an extra Sb atom in amorphous AlN, mean over cells' lowest sites by PBEsol on r2SCAN geometries (remark: not checked against measurements; a learned potential made the glass; charge or spin leaves the guest in some cells) → transition level above valence band (+1/0) 1.92 eV, transition level above valence band (0/-1) 1.97 eV
ordered AlSb₀.₁₂₅As₀.₈₇₅ (space group F4̄3m), Sn_Sb center, an ordered alloy by r2SCAN with HSE06 band edges + a polaron self-interaction correction (remark: may be too deep; this method missed its lab check) → transition level above valence band (0/-1) 0.81 eV, transition level below conduction band (0/-1) 0.84 eV
an extra Ni atom in amorphous ZrSiO4, mean over cells' lowest sites by HSE06 on r2SCAN geometries (remark: not checked against measurements; a learned potential made the glass; charge or spin leaves the guest in some cells; an electronic state is unsure; this method may prefer other sites) → transition level above valence band (+3/+2) 0.42 eV
Al2SbAs (space group P-4m2), O on As's site, an ordered alloy by DFT-HSE06 (remark: spin-orbit coupling matters here, and is left out; this method missed its lab check) → transition level above valence band (+1/-1) 0.75 eV, transition level below conduction band (+1/-1) 0.59 eV
ordered ZnSe₀.₂₅S₀.₇₅ (space group P4̄3m), Siᵢ center, an ordered alloy by r2SCAN with HSE06 band edges (remark: a lower state may be missing; a charge may not be stable; the host's gap may be too narrow) → transition level above valence band (+2/+1) 1.38 eV, transition level below conduction band (+2/+1) 1.65 eV, transition level above valence band (+1/0) 1.50 eV, transition level below conduction band (+1/0) 1.53 eV, transition level above valence band (0/-1) 2.72 eV, transition level below conduction band (0/-1) 0.32 eV
Ru_W–H_ad complex in free-standing monolayer 2H-WS₂ by r2SCAN+rVV10 with spin–orbit coupling (remark: such values missed their lab check) → transition level above valence band (+1/0) 0.59 eV, transition level below conduction band (+1/0) 1.12 eV, transition level relative to the vacuum level (+1/0) -5.14 eV, transition level above valence band (0/-1) 1.48 eV, transition level below conduction band (0/-1) 0.23 eV, transition level relative to the vacuum level (0/-1) -4.24 eV
galena (PbS) (space group Fm-3m), Cu on Pb's site by HSE06 + a hydrogenic model with r2SCAN's band mass (remark: spin-orbit coupling matters here, and is left out; less sure for a partly filled d or f shell; this method missed its lab check) → transition level above valence band (0/-1) 0.00 eV, transition level below conduction band (0/-1) 0.80 eV
ordered GeSe₀.₂₅S₀.₇₅ (space group P1̄), Crᵢ center, an ordered alloy by DFT-HSE06 (remark: a lower state may be missing; a less sure level; less sure for a partly filled d or f shell; this method missed its lab check) → transition level above valence band (+2/+1) 0.59 eV, transition level below conduction band (+2/+1) 1.04 eV, transition level above valence band (+1/0) 1.21 eV, transition level below conduction band (+1/0) 0.43 eV
wurtzite ZnO (space group P63mc), N on O's site next to interstitial H, net spin 1 μB at charge +1 and 0 μB at charge 0, in a metastable form at charge 0 by HISS (remark: this method missed its lab check) → transition level above valence band (+1/0) 0.99 eV, transition level below conduction band (+1/0) 2.47 eV
Al7BN8 (space group Cm), interstitial Li, an ordered alloy by DFT-HSE06 (remark: a lower state may be missing; the carriers may be the host's own; the host's gap may be too narrow; this method missed its lab check) → transition level above valence band (+1/0) 3.88 eV, transition level below conduction band (+1/0) 1.17 eV
Zn2SnO4 (space group P4122), Mo on Zn's site, on the 4a site with 6 O neighbours at a mean 2.13 Å by DFT-HSE06 (remark: a lower state may be missing; less sure for a partly filled d or f shell; the host's gap may be too narrow) → transition level above valence band (+4/+3) 0.60 eV, transition level below conduction band (+4/+3) 2.72 eV, transition level above valence band (+3/+2) 1.43 eV, transition level below conduction band (+3/+2) 1.89 eV, transition level above valence band (+2/+1) 2.28 eV, transition level below conduction band (+2/+1) 1.03 eV
aluminum nitride (AlN), Hf_Al–Ti_Al, in its lowest form at each charge by DD-r2SCAN (remark: its two charges lie on unlike sites or axes; not checked against measurements) → transition level above valence band (+1/0) 4.66 eV, pressure coefficient of the transition level's height above the valence band (+1/0) 13 meV/GPa, pressure coefficient of the transition level's depth below the conduction band (+1/0) 31 meV/GPa